Crystal  Symmetry  Case  Method  Remark  Largest spin moment on one atom [μB]
intermetallic RhPd₁₂Ag₃  P4/mmm  neutral palladium vacancy (site 4 of 5), 32-atom cell  DFT (r2SCAN)  -  1.402
gadolinium chromite  Pnma  -  DFT (PBEsol)  not the ground state  6.877
Gd2O3  -  (0001) film, about 12 Å thick, with S for the outermost O  LDA (VWN)  -  6.875
InCrO3  R-3  (0001) surface, 9.4 Å film  r²SCAN+rVV10  -  2.573
plutonium triiodide  Cmcm  2D form, 1 layer  HSE06+D3(BJ)  -  4.918
LiH₂AsOF₆  Imma  neutral lithium vacancy, 44-atom cell  DFT (PBEsol)  doubtful: differences from other cells or methods may come from unequal k-meshes, smearings or other settings  0.161
Tl₂MnCl₂Br₄  I4/mmm  (101)-oriented surface, 22.8 Å film  DFT (r2SCAN)  -  3.093
holmium palladium silicide (HoPd₂Si₂)  I4/mmm  (100)-oriented surface, 4.1 Å film  DFT (PBEsol)  -  3.411
CrPd2O6  C2/m  sheet, 2 layers  N12  -  1.957
barium lead vanadium oxide (BaPb₃V₂O₈)  Amm2  -  hybrid DFT (HSE06)  -  0.861
RbNa5As2  Immm  neutral Na vacancy (2-fold site), 32-atom cell  DFT (r2SCAN)  -  0.183
tantalum vanadium oxide (Ta₂VO₆)  P3̄1m  (112̄0)-oriented surface, 10.3 Å film  TASK  -  2.675